Calculations on an O vacancy near the o-HfO2(100)/a-SiO2 interface (0.7 Å into the orthorhombic HfO2 from interface 1, at a site bonded to 2 Hf) with HSE (remark: one site in one model; shallow levels aren't counted; a lower state of another sort isn't counted) yield a favored charge state at E_F = E_V of orthorhombic HfO2 of 2 e and a stable charge state (E_F at CBM of orthorhombic HfO2) of 0.00 e.